DFT results

BeB₁₂C₂ [R3̄m], (101̄4)-oriented surface, top layer a half-occupied layer of Be, then 3 B
functional: r²SCAN
outward relaxation of surface Be atoms relative to the slab center: -0.89 angstrom

stannite-type Cu₂HgGeS₄, (001)-oriented surface, top layer a half-occupied layer of Cu, then 2 S
functional: r²SCAN
outward relaxation of surface Cu atoms relative to the slab center: -1.02 angstrom

ErPtZn [Pnma], (100) surface, ending in Er over Zn
functional: r²SCAN
outward relaxation of surface Er atoms relative to the slab center: -0.20 angstrom

Ru2FeAl [Fm-3m], (110) surface, ending in Ru2FeAl over Ru2FeAl
functional: r²SCAN
outward relaxation of surface Fe atoms relative to the slab center: -0.04 angstrom
outward relaxation of surface Al atoms relative to the slab center: 0.06 angstrom
outward relaxation of surface Ru atoms relative to the slab center: -0.08 angstrom

delafossite AgRhO₂, (101̄1)-oriented surface, top layer a half-occupied layer of Ag, then O
functional: r²SCAN
outward relaxation of surface Ag atoms relative to the slab center: -0.41 angstrom

fluorite-type HoH₂, (100)-oriented surface, top layer a half-occupied layer of Ho, then 2 H
functional: r²SCAN
outward relaxation of surface Ho atoms relative to the slab center: -0.20 angstrom

Tb₂Al₃Si₂ [C2/m], (112̄)-oriented surface, top layer Si, then Tb₂Al₃
functional: r²SCAN
outward relaxation of surface Si atoms relative to the slab center: 0.05 angstrom

CrRh₂Se₄ [C2/m], (100)-oriented surface, top layer a half-occupied layer of Cr, then 2 Se
functional: r²SCAN
outward relaxation of surface Cr atoms relative to the slab center: -0.23 angstrom